First-principles data

Task: estimate the r2SCAN+rVV10 result for K3NpSb2Se6 (No. 12).
Answer: NN Sb–Se separation 2.90 Å, NN Np–Se separation 2.95 Å and NN K–Se separation 3.25 Å

Task: estimate the r2SCAN+rVV10 result for RbBiHgI6 (P312).
Answer: NN Hg–I separation 3.02 Å, NN Bi–I separation 3.09 Å and NN Rb–I separation 3.58 Å

Task: estimate the r2SCAN+rVV10 result for LiSrAcS3 (No. 11).
Answer: NN Li–S separation 2.36 Å, NN Ac–S separation 2.94 Å and NN Sr–S separation 3.07 Å

Q: What does r2SCAN+U give for MnPaAsO6 (P-31c)?
A: The NN As–O separation is 1.85 Å, the NN Pa–O separation is 2.19 Å and the NN Mn–O separation is 2.25 Å.

Q: What does r2SCAN give for ScMg3Rh3 (No. 65)?
A: The NN Sc–Rh separation is 2.63 Å and the NN Mg–Rh separation is 2.68 Å.

Task: estimate the r2SCAN result for Cs2KAlH6 (No. 225).
Answer: NN Al–H separation 1.78 Å, NN K–H separation 2.64 Å and NN Cs–H separation 3.16 Å

Task: estimate the r2SCAN result for Ba3CdRe2O9 (No. 164).
Answer: NN Re–O separation 1.92 Å, NN Cd–O separation 2.24 Å and NN Ba–O separation 2.87 Å

Q: What does r2SCAN give for Sr2CrO5 (C2/m)?
A: The NN Cr–O separation is 1.63 Å and the NN Sr–O separation is 2.29 Å.

Task: estimate the r2SCAN result for Ti8Nb6Al (No. 148).
Answer: first-neighbor distance r(Nb–Nb) 2.66 Å, first-neighbor distance r(Ti–Ti) 2.67 Å, NN Ti–Nb separation 2.72 Å and NN Ti–Al separation 2.78 Å

Task: estimate the r2SCAN result for CaMg2Au4Al (R-3m).
Answer: NN Au–Al separation 2.62 Å, NN Mg–Au separation 2.72 Å and NN Ca–Au separation 3.10 Å

Q: What does r2SCAN give for LaNbNi10 (No. 47)?
A: The first-neighbor distance r(Ni–Ni) is 2.30 Å, the NN Nb–Ni separation is 2.59 Å and the NN La–Ni separation is 2.85 Å.

Q: What does r2SCAN give for La2Pd7Al12 (No. 174)?
A: The NN Pd–Al separation is 2.49 Å, the NN La–Al separation is 3.24 Å and the NN La–Pd separation is 3.25 Å.

Q: What does r2SCAN+rVV10 give for Tl4Y3US8 (R-3m)?
A: The NN Y–S separation is 2.75 Å, the NN U–S separation is 2.79 Å and the NN Tl–S separation is 3.20 Å.

Q: What does r2SCAN give for Ba2Mg12Au7 (No. 174)?
A: The NN Mg–Au separation is 2.66 Å and the NN Ba–Au separation is 3.47 Å.

Q: What does r2SCAN give for La3CoGa3Si2 (No. 189)?
A: The NN Co–Ga separation is 2.70 Å, the NN Ga–Si separation is 2.87 Å and the NN La–Co separation is 2.87 Å.

Q: What does r2SCAN+rVV10 give for TlHCl2 (No. 140)?
A: The NN H–Cl separation is 1.55 Å and the NN Tl–Cl separation is 3.27 Å.

Task: estimate the r2SCAN result for PtInSb (P4/nmm).
Answer: NN Pt–Sb separation 2.80 Å and NN Pt–In separation 2.81 Å

Q: What does r2SCAN give for Zn5Ga (No. 189)?
A: The NN Zn–Ga separation is 2.58 Å and the first-neighbor distance r(Zn–Zn) is 2.58 Å.

Q: What does r2SCAN+rVV10 give for Ba2Pt3AgBi4 (No. 115)?
A: The NN Pt–Bi separation is 2.73 Å, the NN Ag–Bi separation is 2.85 Å and the NN Ba–Pt separation is 3.62 Å.

Task: estimate the r2SCAN result for La3Au4In4 (Immm).
Answer: NN Au–In separation 2.81 Å and NN La–Au separation 3.27 Å

Q: What does r2SCAN give for Fe4Co8AlSi3 (No. 166)?
A: The NN Fe–Co separation is 2.38 Å, the NN Co–Si separation is 2.39 Å and the NN Co–Al separation is 2.45 Å.

Task: estimate the r2SCAN result for ZrTi2Si (No. 63).
Answer: NN Ti–Si separation 2.59 Å and NN Zr–Si separation 2.77 Å

Task: estimate the r2SCAN result for Pd6In2Te (No. 189).
Answer: NN Pd–In separation 2.65 Å and NN Pd–Te separation 2.67 Å

Task: estimate the r2SCAN result for SrRhPF (P4/nmm).
Answer: NN Rh–P separation 2.35 Å and NN Sr–F separation 2.47 Å